Computed values

Calculations on Hf4PtGe (P4/mcc) with r²SCAN yield a real part of the dielectric function at 633 nm of 2.0 and a dielectric loss factor ε″ at 633 nm wavelength of 19.
Calculations on LaYAu4 (P4/mmm) with r²SCAN yield a real part of the dielectric function at 633 nm of -2.0 and a dielectric loss factor ε″ at 633 nm wavelength of 15.
Calculations on Ni₈Pd (I4/mmm, No. 139) with r²SCAN yield a real part of the dielectric function at 633 nm of -19 and a dielectric loss factor ε″ at 633 nm wavelength of 22.
With r²SCAN, we obtain for Sc₄HfIr₅ (P4/mmm, No. 123) a real part of the dielectric function at 633 nm of -5.6 and a dielectric loss factor ε″ at 633 nm wavelength of 14.